Simulation summary

Q: What does rev-vdW-DF2 give for monoclinic MoReSe4 (Cm)?
A: The shortest center-to-vertex distance in the Re coordination polyhedron is 2.501 angstrom and the longest Re bond length in the first coordination shell is 2.546 angstrom.